Calculated properties

Sc₂Zn₂CdO₆ (R3m, No. 160) by DFT (PBE) → mean electron effective mass 0.37 m_e
ZrPbO₃ (Amm2, No. 38) by DFT (r2SCAN) → formation energy -2.76 eV/atom
rhombohedral AlLaO₃, +1.6% biaxial strain in the (0001) plane, other dimensions held by optB88-vdW → energy relative to the unstrained cell 7.249 meV/atom, mean in-plane stress, positive in tension 6.698 GPa
Zn₄Mg₃O₇ (Imm2, No. 44), +1.5% shear strain between [010] and [100] by DFT (PBEsol) → mean electron effective mass 0.25 m_e
rutile NiF₂ (P4₂/mnm, No. 136), +1.6% biaxial strain in the (001) plane by DFT (PBE) → mean electron effective mass 2.15 m_e
CoCu (R-3m), -0.75% uniaxial strain along [11-20] by MS2 → net magnetic moment 0.87 μB/atom
Ag₂Na (Fd3̄m, No. 227) by vdW-DF-cx → density of states within about 0.2 eV of the Fermi level 0.277 states/eV per atom
Zn₄MnS₅ (P3m1, No. 156) by DFT (PBEsol) → mean electron effective mass 2.74 m_e